Calculated properties

wurtzite GaN by PBEsol -> lattice constant a 3.183 Å, lattice constant c 5.186 Å, density 6.112 g/cm³, mean distance to the nearest neighbour 1.946 Å, mean distance from Ga to its 4 nearest neighbours 1.948 Å; vs measured: a = 3.189, c = 5.182 Å (hexagonal, 300 K), density 6.1 g/cm³ (298 K)
InGaSe2, sheet by HSE06 -> computed band gap 2.5 eV
orthorhombic Ta2Ti2Si3Ge in Pmmm, superlattice, 1/1 stacking by PET-MAD-S 1.6 (machine-learned potential) -> shear modulus (Hill average) 65.78 GPa, Young's modulus (Hill average) 171.2 GPa, highest zone-centre vibration of the computed cell 398.5 cm⁻¹
BiSbSe2Te, sheet, bilayer, one layer rotated by 180°, Se directly above Se by PBEsol+D3(BJ) -> electron affinity 4.6 eV
orthorhombic aluminum indium gallium antimonide (AlInGa2Sb4) in P222, superlattice, 1/1 stacking by AM05 -> density of states within about 0.4 eV of the Fermi level 0.413 states/eV per atom
Ge2S3Se in P3m1 by PET-MAD-S 1.6+D3(BJ) (machine-learned potential) -> volume 20 Å³ per atom
monoclinic In2Al2AsP2Sb in Pm by GW (G₀W₀@PBEsol) -> computed band gap 1.0 eV
rhombohedral cobalt nickel silicide (CoNiSi4) in R-3m by r2SCAN -> density of states within about 0.4 eV of the Fermi level 0.168 states/eV per atom
Nb3Ir in Pm-3n by LDA -> density of states within about 0.4 eV of the Fermi level 0.744 states/eV per atom
orthorhombic Cd2Mg2SeTe3 in Pmm2 by PET-OMat-S (machine-learned potential) -> formation energy -0.7 eV per atom
tetragonal Ti-Ag-Li compound Ti2AgLi in P4mm by WC -> density of states within about 0.4 eV of the Fermi level 0.626 states/eV per atom
monoclinic indium gallium aluminum oxide (InGaAl2O6) in Cm, superlattice, 1/1 stacking by optB86b-vdW (remark: doubtful: it includes the strain energy of another functional's geometry) -> formation energy -2.5 eV per atom
monoclinic NaLiAs2Se4 in Cm, superlattice, 1/1 stacking by PBEsol -> volume 22 Å³ per atom
monoclinic La2Te2BrCl in P2_1/c, superlattice, 2/2 stacking by MACE-MPA-0 (machine-learned potential) -> shear modulus (Hill average) 25.90 GPa, Young's modulus (Hill average) 67.27 GPa, Poisson's ratio (Hill average) 0.299, longitudinal speed of sound in a polycrystal 3.861 km/s, transverse speed of sound in a polycrystal 2.069 km/s, elastic Debye temperature 222.2 K
fcc Cu by PBE -> density 8.811 g/cm³, mean distance to the nearest neighbour 2.568 Å, lattice constant a 3.632 Å, mean distance from Cu to its 12 nearest neighbours 2.568 Å; vs measured: density 8.93 g/cm³ (fcc), a = 3.61 Å (fcc, 298 K)
tetragonal indium sodium lithium oxide (In2NaLiO2) in P4/mmm, superlattice, 1/1 stacking by TPSS -> computed band gap 0.0 eV